With r2SCAN+rVV10, we obtain for Ga5As3Se3 [Pmm2] a bulk over shear modulus of 1.72, a longitudinal sound speed of 4.32 km/s, a transverse sound speed of 2.47 km/s, a mean sound speed of 2.75 km/s, a Debye temperature of 285 K and a minimum lattice thermal conductivity of 0.63 W/(m K).